{"formula": "Ta4Au", "sg": "I4/m", "case": "+2% biaxial strain in the (110) plane", "xc": "DFT (LDA)", "calculated band gap Eg [eV]": 0.00}
{"formula": "VTaC", "sg": "No. 11", "xc": "DFT-r2SCAN", "heat of formation [eV/atom]": -0.60}
{"formula": "NaLuSb2O6", "sg": "R3", "xc": "SevenNet-l3i5 (machine-learned potential)", "Hill shear modulus [GPa]": 34.60, "Young's modulus (Voigt–Reuss–Hill average) [GPa]": 85.20, "elastic stiffness constant C11 [GPa]": 162.5, "elastic stiffness constant C12 [GPa]": 68.07, "elastic stiffness constant C13 [GPa]": 22.10, "elastic stiffness constant C33 [GPa]": 43.88}
{"formula": "Sn₂PbSi", "sg": "No. 122", "case": "ε_[110] = -2%, uniaxial", "xc": "DFT-HSE06", "cell volume per atom [Å^3/atom]": 31.7}
{"formula": "GePb5C2", "sg": "P3m1", "xc": "DFT-HSE06", "heat of formation [eV/atom]": 0.85}
{"formula": "LuRuZn2", "sg": "I4/mmm", "xc": "DFT-PBEsol", "mean ρ0 × λ over crystal directions [10⁻¹⁶ Ω m²]": 12.91, "ρ0λ within the basal plane [10⁻¹⁶ Ω m²]": 12.60, "ρλ along the c-axis [10⁻¹⁶ Ω m²]": 13.59, "Poisson's ratio (Hill)": 0.349, "speed of sound (longitudinal, polycrystalline) [km s⁻¹]": 4.187, "polycrystalline transverse sound velocity [km s⁻¹]": 2.015}
{"formula": "NaYSe₂", "sg": "No. 164", "case": "in the NaInSe₂ lattice", "xc": "DD-PBE0", "calculated smallest direct gap [eV]": 3.425}
{"formula": "MoRh2", "sg": "P63/mmc", "xc": "N12", "heat of formation [eV/atom]": -0.05}